DFT results

InCaSrN (Cmcm) | r²SCAN | bulk modulus 43 GPa
Nb$_{6}$Sr$_{7}$O$_{21}$ (R-3) | r²SCAN+rVV10 | bulk modulus 148 GPa
Ta$_{3}$GdO$_{9}$ (Pnma) | r²SCAN | bulk modulus 185 GPa
Hf2Ni2Pd (P4/mbm) | r²SCAN | bulk modulus 173 GPa
Cs$_{2}$SiP$_{2}$ (Ibam) | r²SCAN | bulk modulus 20 GPa
ErIrSn (P-62m) | r²SCAN | bulk modulus 134 GPa
BiSb$_{3}$Se$_{6}$ (P2$_{1}$/m) | r²SCAN+rVV10 | bulk modulus 28 GPa
Al$_{4}$InTi$_{5}$ (P4/mmm) | r²SCAN | bulk modulus 118 GPa
AlAgSc$_{2}$ (P4/mmm) | r²SCAN+rVV10 | bulk modulus 87 GPa
V$_{4}$Ni$_{2}$O$_{9}$ (P-3c1) | r²SCAN | bulk modulus 214 GPa
La3ZrO (Pm-3m) | PBEsol | bulk modulus 69 GPa
CuZr$_{2}$GeSi$_{3}$ (Cmcm) | r²SCAN | bulk modulus 132 GPa